[HSEsol] Sr3Fe2O5 in Immm, (001) in-plane biaxial strain of +1% (remark: doubtful): net spin moment = 0.8 Bohr magnetons per atom
[DFT-LDA] Na2AgBi3S6 in C2/m, +1% (001) biaxial strain, out-of-plane dimension fixed: harmonic mean of the directional hole effective masses = 0.468 m0
[HSE06@PBE] SrBaZr2O6 in P4/mmm: calculated band-gap energy = 5.1 eV
[DFT (PBEsol)] Re2SSe2Te in P3m1: DOS within ~0.2 eV of EF = 0.748 states/eV per atom, spin polarisation in the vicinity of the Fermi level = 18.66 %, largest local spin magnetic moment μ_spin = 0.283 μ_B
[MACE-MPA-0 (machine-learned potential)] LiBaBi in P-6m2 (remark: without LO-TO splitting): highest Γ-point phonon frequency = 288 cm^-1
[WC] hafnium titanate in Pmn2_1, under 6 GPa: calculated lowest direct band-gap energy E_dir = 2.207 eV
[DFT (PBE)] LaYNb2O8 in C2, +2.25% shear deformation between [100] and [010]: effective mass of electrons = 1.36 m0
[DFT (PBE)] TlInAsBr in Fmmm, on the lattice of TlInAsI: average nearest-neighbor distance = 2.947 angstrom, Br-site bond length averaged over the 2 nearest neighbours = 2.870 angstrom
[PBE+D3(BJ)] Re3S4Cl in P-1, +1.5% biaxial strain in the (001) plane: lattice parameter a = 6.439 angstrom, unit cell dimension b = 6.492 angstrom, length of lattice vector c = 8.534 angstrom, crystallographic density Dx = 7.315 g/cm^3, average nearest-neighbor distance = 2.385 angstrom, shortest Re–X distance (X in the first shell) = 2.328 angstrom
[DFT (PBE)] Sc2AsPO8 in I-4m2: lattice parameter a = 6.766 angstrom, length of lattice vector c = 6.005 angstrom, crystallographic density Dx = 3.912 g/cm^3, average nearest-neighbor distance = 1.731 angstrom, shortest P–X distance (X in the first shell) = 1.559 angstrom, largest P–ligand distance in the first coordination shell = 1.559 angstrom
[DFT (PBE)] Hf3SiO8 in Cmmm, Pmmn-ordered: energy relative to the Immm ordering = -3.888 meV per atom
[revPBE] copper(I) selenide in Pn-3m (remark: doubtful): longitudinal acoustic velocity (polycrystalline average) = 3.142 km/s, polycrystalline transverse sound velocity = 0.737 km/s, θD^el = 86.34 K; vs experiment: Cu2Se (α, Fm-3m): Debye temperature 235 K